Computed values

F4̄3m InP(110)/F4̄3m CdTe(110) by r²SCAN+rVV10 with HSE06 band edges => valence offset (film less substrate) 0.107 eV, conduction offset (film less substrate) 0.197 eV
Fm3̄m LiCl(100)/Pa3̄ PtP₂(100) by r²SCAN+rVV10 with HSE06 band edges => valence offset (film less substrate) -2.18 eV, conduction offset (film less substrate) 3.96 eV
R3̄ BaSnF₆(101̄0)/I4₁/a SrMoO₄(001) by r²SCAN+rVV10 with HSE06 band edges => valence offset (film less substrate) -2.55 eV, conduction offset (film less substrate) 0.0165 eV
P63mc ZnO(0001)A on P63/mmc WSe2(0001) by r²SCAN+rVV10 with HSE06 band edges => valence offset (film less substrate) -0.591 eV, conduction offset (film less substrate) 0.515 eV
P6₃/mmc MoTe₂(0001)/Fm3̄m HfO₂(111), fit 2 by r²SCAN+rVV10 with HSE06 band edges => valence offset (film less substrate) 2.77 eV, conduction offset (film less substrate) -1.45 eV
P3̄m1 CaI₂(0001)/Pnma SrCaGe(100) by r²SCAN+rVV10 with HSE06 band edges => valence offset (film less substrate) -3.80 eV, conduction offset (film less substrate) -0.375 eV
P6₃mc AlN(101̄0)/Pnnm OsSb₂(010) by r²SCAN+rVV10 with HSE06 band edges => valence offset (film less substrate) -1.65 eV, conduction offset (film less substrate) 3.11 eV
Pm3̄m RbMnF₃(111)/Fm3̄m Be₂C(111) by r²SCAN+rVV10 with HSE06 band edges => valence offset (film less substrate) -2.59 eV, conduction offset (film less substrate) 0.987 eV